First-principles data

1. ordered Zr$_{0.75}$Ti$_{0.25}$Te$_{3}$ (space group Cm): PET-OMat-S (machine-learned potential) (remark: doubtful: it includes the strain energy of another functional's geometry) energy of mixing from ZrTe3 and TiTe3 in the P21/m structure 7.066 meV/atom